First-principles data

Ge–Si–Te–Se glass (22 at.% Ge, 14 at.% Si, 12 at.% Te and 52 at.% Se) by r²SCAN (remark: a learned potential made the glass) -> static dielectric constant 9.706
Si0.476C0.354N0.171:H glass (18 at.% H, 1.949 g/cc) by r²SCAN (remark: a learned potential made the glass) -> static dielectric constant 6.811